compound & space group & system & theory & ionization potential [eV] \\
\hline
monoclinic Si$_{3}$Sn & #12 & (100) facet, 13.2-Å-thick slab passivated with hydrogen & LAK & 4.9 \\
monoclinic HfS$_{4}$Ti & #7 & (010) facet, 18.6 Å thick film & DFT (PBE) & 6.0 \\